Computed values

With PET-OMat-S (machine-learned potential), we obtain for tetragonal magnesium cadmium oxide (Mg2CdO3) [P4/nmm] a volume per atom of 11.2 Å3/atom. Calculations on cubic Mg-Y-Ag compound MgY2Ag [Fm-3m] with OFR2 yield a volume per atom of 24.9 Å3/atom.